First-principles data

Calculations on Cl substituting for Al at the coincidence interface of RuAl(110) with Ti(0001) (one solute atom per 1.26 nm², matched at 10:18 surface cells, rotated by 5.3°, Ti strained by -2.2% and -4.2%) with r2SCAN (remark: not checked against measurements; an idealized interface, with no sites tried inside the Ti; the conductor would break within itself first) yield a free-surface segregation energy from a substitutional site in bulk RuAl (negative if bound) (solute on the Ti fracture surface) of -4.91 eV. With r2SCAN, we obtain for Mn-for-Ru substitution at the CSL interface of RuAl(110) and TiN(111) (Ti-terminated) (1 solute per 1.64 nm², 13:21 surface unit cell match, twist angle 11.3°, TiN strain 1.7% and -1.2%) (remark: not checked against measurements; an idealized interface, with no sites tried inside the TiN; the conductor would break within itself first) an E_FS^seg, bulk RuAl substitutional site to RuAl fracture surface (negative if bound) of -0.55 eV. With r2SCAN, we obtain for Si substituting for Ru at the metastable form of the coincidence interface of RuAl(110) with O-terminated α-quartz SiO2(0001) (1 solute per 1.26 nm², 10:6 surface unit cell match, twist angle 0°, SiO2 strain 1.1% and -1%) (remark: not checked against measurements; an idealized interface, with no sites tried inside the SiO2; the partner has distorted; the clean interface may be only metastable; may not be fully relaxed; the host has moments that may be an artifact; the interface was relaxed in a higher electronic state; the conductor would break within itself first; the fracture surfaces are metastable; the bare oxygen-rich face may have a lower form) an E_FS^seg, bulk RuAl substitutional site to RuAl fracture surface (negative if bound) of -2.96 eV.